First-principles data

formula & space group & system & method & remark & result & observed \\
\hline
Ga₂Al₂N₃Sb & No. 160 & - & GGA-PBEsol & - & atomic volume 14.2 Å³/atom & - \\
BaCaMg4As4 & Cmmm & - & r²SCAN & - & atomic volume 24.6 Å³/atom & - \\
MoN & P63/mmc & +2.4% uniaxial strain along [1-100] & r²SCAN & - & a-axis lattice constant 2.893 angstrom; unit cell dimension c 11.33 angstrom; mass per unit volume 9.025 g/cc; nearest-neighbor distance averaged over all atoms 2.157 angstrom; shortest center-to-vertex distance in the Mo coordination polyhedron 2.138 angstrom; maximum first-shell Mo–neighbour separation r_max 2.223 angstrom & unstrained MoN (hexagonal): density 9.2 g/cm³ (298 K) \\
Mg₂VO₃ & No. 12 & - & HSE & - & total magnetic moment per atom 0.00 μB per atom & - \\
Fe₅Ge₂ & No. 12 & NM calculation & r²SCAN & - & atomic volume 11.0 Å³/atom & - \\
TiVO₄ & No. 65 & - & PBEsol+DMFT & - & calculated energy band gap 0.00 eV & - \\
EuCuSCl & P4/nmm & - & r²SCAN & - & DOS near EF (about ±0.2 eV) 1.442 states/eV per atom; spin polarization near the Fermi level 99.06 %; highest spin magnetic moment among all atomic sites 6.549 Bohr magnetons & - \\
Au₈In₂Sb & No. 12 & - & GGA-PBEsol & - & atomic volume 19.4 Å³/atom & - \\
Na2MgGeS4 & I-42m & - & GGA-PBEsol & - & calculated minimum direct band gap 2.423 eV & - \\
Al2InGa5As7Sb & Pm & - & vdW-DF3-opt2 & - & atomic volume 24.7 Å³/atom & - \\
SrSn₃Ti₄O₁₂ & No. 38 & pressurized to 8 GPa & GGA-PBEsol & - & calculated energy band gap 0.81 eV & - \\
Co₆AgCu & No. 12 & - & SevenNet-0 (machine-learned potential) & - & atomic volume 11.9 Å³/atom & - \\
AgAu₅Sn₄Sb₄ & No. 2 & pressurized to 4 GPa & PET-OMAD-S (machine-learned potential) & - & atomic volume 22.7 Å³/atom & - \\
Sc₃CoAg₂ & No. 123 & - & GGA-PBEsol & - & formation enthalpy -0.32 eV atom⁻¹ & - \\
Rb₂AgHoF₆ & No. 87 & - & r²SCAN+SOC & - & highest spin magnetic moment among all atomic sites 3.810 Bohr magnetons; maximum absolute local orbital moment 0.954 Bohr magnetons & - \\
RbLaSe₂ & No. 166 & using the RbLaS₂ cell parameters & GGA-PBEsol & - & bulk elastic modulus 56 GPa & - \\
Tl₂RbAsF₆ & No. 225 & using the Cs₂RbAsF₆ cell parameters & evGW@r²SCAN & - & reflectivity R(λ = 589 nm) 5.520 %; refractive index n (λ = 589 nm) 1.614; extinction coefficient at 589 nm 0.000; refractive index n (λ = 193 nm) 1.816; extinction coefficient at 193 nm 0.150 & - \\
ZrAgSn & No. 189 & - & PET-MAD-S 1.6 (machine-learned potential) & - & bulk elastic modulus 98 GPa & - \\
C₅H₅BrNO₄Re & No. 2 & pressurized to 3 GPa & rVV10 & without LO-TO splitting & highest Γ-point phonon frequency 3242 cm-1 & - \\
SnSi₅ & No. 21 & - & GGA-PBEsol & - & atomic volume 22.1 Å³/atom & - \\
C₄H₁₀N₂Se₄ & No. 14 & - & DFT-LDA & doubtful: it includes the strain energy of another functional's geometry & formation enthalpy -0.15 eV atom⁻¹ & - \\
Ba2AsH & P4/nmm & - & r²SCAN & - & formation enthalpy -1.08 eV atom⁻¹ & - \\
TiRuPtZn & No. 119 & using the TiCoPtZn cell parameters & AM05 & - & calculated energy band gap 0.00 eV & - \\
Mg₂Hg₃Te₅ & No. 119 & +0.8% (001) biaxial strain & SevenNet-0 (machine-learned potential) & - & atomic volume 36.2 Å³/atom & - \\
CrTe₂ & No. 12 & - & SevenNet-0 (machine-learned potential) & doubtful: it includes the strain energy of another functional's geometry & formation enthalpy -0.26 eV atom⁻¹ & - \\
BiF₃ & No. 63 & - & HSEsol & doubtful: the result may owe much to the strain of another method's geometry & reflectivity R(λ = 589 nm) 8.597 %; refractive index n (λ = 589 nm) 1.830; refractive index n (λ = 193 nm) 2.511; extinction coefficient at 193 nm 0.035 & BiF3 (cubic, Fm-3m): refractive index 1.74 (at 589 nm) \\
SrMgNiPdSi₂ & No. 10 & - & r²SCAN & - & a-axis lattice constant 7.265 angstrom; b-axis lattice constant 4.187 angstrom; unit cell dimension c 7.277 angstrom; mass per unit volume 5.000 g/cc; nearest-neighbor distance averaged over all atoms 2.577 angstrom; lattice parameter β (conventional cell) 90.21 degrees & - \\
Tl₂O₂ClBr & No. 25 & - & DD-PBE0 & - & calculated energy band gap 2.07 eV & - \\
CdZnSSe & No. 160 & - & DFT-LDA & without LO-TO splitting & highest Γ-point phonon frequency 314 cm-1 & - \\
Sc₂FeAl₄Si₂ & No. 139 & - & SevenNet-l3i5 (machine-learned potential) & - & atomic volume 16.7 Å³/atom & - \\
RaPtCl₆ & No. 166 & -0.75% (0001) biaxial strain & LAK & - & energy at which optical absorption first reaches 10 per micrometre 2.921 eV; reflectivity R(λ = 589 nm) 15.36 %; refractive index n (λ = 589 nm) 2.289; extinction coefficient at 589 nm 0.002; refractive index n (λ = 193 nm) 1.366; extinction coefficient at 193 nm 0.554 & - \\
LaAu₂Li₂ & No. 139 & +1.6% (001) biaxial strain & AM05 & - & atomic volume 20.8 Å³/atom & - \\